r2SCAN predicts that the (100) surface of AlNiSc (Pnma) (non-spin-polarized) has a γ_surf of 1.84 J m-2. r2SCAN gives Sn2Ta4C3 (P-3m1) a calculated E_gap of 0.00 eV. r²SCAN+rVV10 predicts that Tl3InS4O16F4 (P-1) has an enthalpy of formation of -1.54 eV per atom. r2SCAN gives IrY2O6 (P2_1/c) a shear modulus of 40 GPa and an E-modulus of 100 GPa. HSE06 predicts that Cs2UO4 (caesium uranate) (Pbam) has a calculated lowest direct bandgap of 4.09 eV. r2SCAN predicts that Au4Ag4As (I4/mmm) has a ρ_calc of 13.58 g/cm³, an E_hull (compound itself excluded from the hull) of 87 meV/atom, a crystal binding energy relative to isolated atoms of 3.10 eV per atom and a density of states at the Fermi energy of 0.29 per eV per atom. the study of a defect (r²SCAN, against HSE06's band edges) gives a Ca-on-Dy substitution in Dy15H4O15F11 (Cm) a dopant formation energy ΔEf at EF = E_VBM + Eg/2 of 2.02 eV. r²SCAN+rVV10 predicts that ThCa3N3 (Pm-3m) has a volume of 18.1 Å^3/atom. r2SCAN predicts that Ni4Co2Th2CsSi4As2 (I4/mmm) has a ρ_calc of 7.37 g/cm³, an E_hull (compound itself excluded from the hull) of 100 meV/atom, a crystal binding energy relative to isolated atoms of 4.99 eV per atom and a density of states at the Fermi energy of 0.55 per eV per atom. r2SCAN predicts that Al3FeAc4O12 (Im-3m) has a largest atomic magnetic moment of 3.91 Bohr magnetons, a μ_0M_s of 0.00 T and an E(lowest non-FM order) − E(FM) of -1 meV per magnetic atom. r2SCAN gives CePt8 (R-3m) (remark: the magnetic order is undecided) a largest atomic magnetic moment of 0.84 Bohr magnetons, a μ_0M_s of 0.00 T, a modulus of the electron spin polarization P(EF) of 0.00 % and an E(lowest non-FM order) − E(FM) of -1 meV per magnetic atom. HSEsol predicts that ReMo11La12ON35 (P1) has a calculated Eg (with SOC) of 1.15 eV, a ρ_calc of 5.98 g/cm³ and an E_hull (compound itself excluded from the hull) of 90 meV/atom.